DFT results

A freestanding sheet of ordered PbTe$_{0.75}$Se$_{0.25}$ was studied in HSEsol (remark: doubtful), where its conduction band minimum below the vacuum level equals 3.41 eV. Within DFT-r2SCAN, a freestanding sheet of Sn$_{2}$PtS$_{4}$Se$_{2}$ (+0.8% biaxial strain in its plane) is found to have a conduction band minimum below the vacuum level of 4.86 eV. Within HSE06@PBE, a sheet of Tl2O (-3% biaxial strain in its plane) is found to have a conduction band minimum below the vacuum level of 4.09 eV. A freestanding sheet of GeTe was studied in PW91, where its conduction band minimum below the vacuum level equals 3.41 eV.